When Mg2CrI6 in C2/m is calculated with r2SCAN+U+rVV10, the sizes of spin moments (with spin-orbit coupling, Cr) is 3.76 μB. We ran DFT-r2SCAN on Mn5AuS8 in F-43m and found that its sizes of spin moments (with spin-orbit coupling, Au) is 0.17 μB and its net spin moment (with spin-orbit coupling) is 10.01 μB per formula unit. When EuPd2Sb2 in P4/nmm is calculated with DFT-r2SCAN, the sizes of spin moments (with spin-orbit coupling, Eu) is 6.81 μB. We ran r2SCAN+rVV10 on LiPu2Br6 in P-31m and found that its sizes of spin moments (with spin-orbit coupling, Pu) is 5.02 μB and its net spin moment (with spin-orbit coupling) is 10.72 μB per formula unit. We ran DFT-r2SCAN on Ti3TaFe2 in P4/mmm and found that its sizes of spin moments (with spin-orbit coupling, Fe) is 1.18 μB and its net spin moment (with spin-orbit coupling) is 0.30 μB per formula unit. We ran r2SCAN+rVV10 on CsPu2Br5 in Immm and found that its sizes of spin moments (with spin-orbit coupling, Pu) is 5.31 μB and its net spin moment (with spin-orbit coupling) is 11.74 μB per formula unit. We ran r2SCAN+rVV10 on CeTe in Pm-3m and found that its sizes of spin moments (with spin-orbit coupling, Ce) is 1.46 μB and its net spin moment (with spin-orbit coupling) is 1.87 μB per formula unit. We ran r2SCAN+rVV10 on CsYPuI6 in P312 and found that its sizes of spin moments (with spin-orbit coupling, Pu) is 5.36 μB and its net spin moment (with spin-orbit coupling) is 5.86 μB per formula unit. We ran r2SCAN+rVV10 on GaPuCl5 in C2/c and found that its sizes of spin moments (with spin-orbit coupling, Ga) is 0.23 μB and its sizes of spin moments (with spin-orbit coupling, Pu) is 4.63 μB. When monoclinic Cr5Te8 is calculated with r2SCAN+rVV10, the sizes of spin moments (with spin-orbit coupling, Te) is 0.20 μB and the net spin moment (with spin-orbit coupling) is 14.63 μB per formula unit. We ran DFT-r2SCAN on Hf2IrAl3 in P6_3/mmc and found that its sizes of spin moments (with spin-orbit coupling, Hf) is 0.25 μB and its net spin moment (with spin-orbit coupling) is 0.95 μB per formula unit. We ran r2SCAN+U on Sr2CoNpO6 in P2_1/c and found that its sizes of spin moments (with spin-orbit coupling, Co) is 2.57 μB, its sizes of spin moments (with spin-orbit coupling, Np) is 1.10 μB and its net spin moment (with spin-orbit coupling) is 3.95 μB per formula unit.